First-principles data

crystal & space group & system & theory & remark & result \\
\hline
diamond cubic Si & Fd-3m & N on Si's site next to interstitial H, charge 0, C3v symmetry, local vibrational mode: the 3rd highest of 3, a bend or wag of H across its bond to Si, 2-fold degenerate & HSE06 at r2SCAN's lattice & - & vibrational wavenumber in the harmonic approximation using a cell with 64 sites and a single k point 595 cm^-1 \\
a-SiO$_{2}$ (4.1 OH/nm²) & - & band of the O-H stretch of hydrogen-bonded OH bonded to Si (the 2nd highest in wavenumber of 3 such; one mode per cell) at the reacting site before the step O-H* + SiMe3Cl → O-SiMe3* + HCl, slab model with a cell area of 1.5 nm² & r2SCAN+rVV10 & such values missed their lab check in r2SCAN+rVV10; one small patch, and a learned potential made the glass & harmonic frequency ω 3609 cm^-1; ν̃_harm with H replaced by ²H 2627 cm^-1 \\